Simulation summary

According to RPBE, a single Pt adatom at an A step (with a square microfacet) of Ru(0001) (remark: the same calculation in r2SCAN+rVV10 missed its lab check on metal adatoms) has an atomic adsorption energy at the ascending step edge, relative to the free atom (negative if bound) of -5.545 eV.
According to RPBE, a lone Cr adatom on stepped Cu(111) at the B step (triangular microfacet) (remark: the same calculation in r2SCAN+rVV10 missed its lab check on metal adatoms) has an atomic adsorption energy at the ascending step edge, relative to the free atom (negative if bound) of -2.440 eV.
According to PBEsol, a single Al adatom at a close-packed step of Pt(100) (remark: the same calculation in r2SCAN+rVV10 missed its lab check on metal adatoms) has an atomic adsorption energy at the ascending step edge, relative to the free atom (negative if bound) of -6.369 eV.
At the RPBE level, a single W adatom at an A step (with a square microfacet) of Os(0001) (remark: the same calculation in r2SCAN+rVV10 missed its lab check on metal adatoms) shows an atomic adsorption energy at the ascending step edge, relative to the free atom (negative if bound) of -7.675 eV.
According to RPBE, a single Zr adatom at an A step (with a square microfacet) of Ti(0001) (remark: the same calculation in r2SCAN+rVV10 missed its lab check on metal adatoms) has an atomic adsorption energy at the ascending step edge, relative to the free atom (negative if bound) of -5.479 eV.